At the HSE06@PBE level, a sheet of WSeTe (P63mc) (2 layers) (remark: doubtful) shows a VBM depth below vacuum of 4.20 eV.
According to DFT-PBE, the (110) surface of B2 CoFe (Pm-3m) (7.9 Å film) (remark: doubtful: it includes the strain energy of another functional's geometry) has a surface energy per unit area of 2.27 J m-2.
According to DFT-PBE, the (100) facet of V3B2 (P4/mbm, #127) (11.5 Å thick film) has a WF of 4.10 eV.
At the DFT-PBEsol level, the (11-20) facet of 2H-barium manganese trioxide (P63/mmc, #194) (5.8 Å thick film) (remark: not the ground state) shows a maximum spin magnetic moment on a single atom of 2.646 μ_B.